First-principles data

gaseous Ru(EtCp)Me(CO)2⁻, doublet, anion of: dicarbonyl(ethylcyclopentadienyl)(methyl)ruthenium
functional: ωB97X-D3(BJ)
Hirshfeld spin population on the ethylcyclopentadienyl ligand: 0.14
CH3 spin population (Hirshfeld): 0.01
lowest net spin Nα − Nβ on one CO ligand (Hirshfeld partitioning): 0.02
maximum Hirshfeld spin population on a single CO ligand: 0.51